Co2 Ni1 Ru2 (P2/m), -3% biaxial strain parallel to (001)
functional: PBEsol+DMFT
long-time d-shell moment in the paramagnet (maximum over sites): 1.005 μB
largest instantaneous d-shell moment m$_{inst}$: 1.680 μB
quasi-particle mass in units of the bare band mass: 2.144

Al1 Fe1 Ni1 Ta1 (I-4m2)
functional: PBEsol+DMFT
long-time d-shell moment in the paramagnet (maximum over sites): 0.664 μB
largest instantaneous d-shell moment m$_{inst}$: 1.778 μB
quasi-particle mass in units of the bare band mass: 1.677

Rh1 S2 Te1 (C2/m)
functional: PBEsol+DMFT
long-time d-shell moment in the paramagnet (maximum over sites): 0.035 μB
largest instantaneous d-shell moment m$_{inst}$: 1.174 μB
quasi-particle mass in units of the bare band mass: 1.012

Ag4 Ti3 (I4/mmm)
functional: PBEsol+DMFT
long-time d-shell moment in the paramagnet (maximum over sites): 0.661 μB
largest instantaneous d-shell moment m$_{inst}$: 1.792 μB
quasi-particle mass in units of the bare band mass: 1.564